Calculated properties

DFT (PBE) run on In6P2NAs3 (space group P31m) (remark: doubtful) finished: elastic stiffness c44 = 23.18 GPa, Poisson's ratio (Voigt–Reuss–Hill average) = 0.305, calculated Vickers hardness (empirical relation) = 3.980 GPa, longitudinal wave velocity of the polycrystalline aggregate = 4.207 km s⁻¹, transverse elastic wave velocity in the polycrystal = 2.230 km s⁻¹, Debye temperature (elastic) = 251.0 K
PET-OMAD-S (machine-learned potential) run on Zr2MoN3 (space group P-3m1), +2% biaxial strain in the (0001) plane finished: strain energy per atom = 11.83 meV atom⁻¹, average in-plane normal stress (+ tensile, − compressive) = 8.301 GPa
PET-OMat-S (machine-learned potential) run on Ba3NAs (space group Pm-3m), under uniaxial strain of +1% in the [111] direction (remark: without LO-TO splitting) finished: top zone-centre optical mode = 117 1/cm
DFT (LDA) run on rock salt magnesium sulfide, -1% (001) biaxial strain finished: hole effective mass (harmonic mean over directions) = 0.482 m₀, strain energy per atom = 2.056 meV atom⁻¹, average in-plane normal stress (+ tensile, − compressive) = -1.979 GPa